Computed values

SrCuScSe3 (P21/m), La on Sr's site
functional: DD-RSH-CAM
(0/+) level relative to the valence band maximum: 1.76 eV
(0/+) level's depth below the conduction band minimum: 0.03 eV

(102)-oriented ScGeSe surface (P4/nmm), Sc termination above Ge
functional: r2SCAN meta-GGA
direction-averaged surface stress (tensile positive): 0.0 N/m

Ca2Hf7O16 (R-3), Li on Ca's site
functional: r2SCAN with HSE06 band edges
remark: further charges may be stable
(+/2+) level relative to the valence band maximum: 0.84 eV
(+/2+) level's depth below the conduction band minimum: 5.14 eV
(-/+) level relative to the valence band maximum: 1.07 eV
(-/+) level's depth below the conduction band minimum: 4.90 eV

2H-tungsten diselenide, C dopant on a Se site
functional: DD-RSH-CAM
remark: further charges may be stable
(-/0) level relative to the valence band maximum: 0.93 eV
(-/0) level's depth below the conduction band minimum: 0.59 eV

monoclinic hafnium oxide, La dopant on a Hf site paired with Li at an interstitial site
functional: HSE06 hybrid DFT
remark: some electrons of La_Hf–Li_i(-1) may be the host's own
defect magnetic moment μ in the q = -1 state: 1 Bohr magnetons

xenotime yttrium phosphate (I41/amd), Mg dopant on an Y site
functional: r2SCAN with HSE06 band edges
remark: further charges may be stable
(-/0) level relative to the valence band maximum: 1.36 eV
(-/0) level's depth below the conduction band minimum: 6.46 eV

(001)-oriented FeSbS surface (P21/c), Sb termination above S
functional: r2SCAN meta-GGA
vacuum work function: 4.68 eV

strontium bismuth tantalate (SrBi2Ta2O9) (Aea2)
functional: r2SCAN meta-GGA
energy above the ground-state hull: 5 meV/atom
cohesion energy: 6.01 eV per atom
density: 8.61 g/cm³
formation energy with SOC: -2.528 eV per atom
measured: SrBi2Ta2O9 (Cmc21): density = 8.801 g/cm³ (from XRD lattice parameters)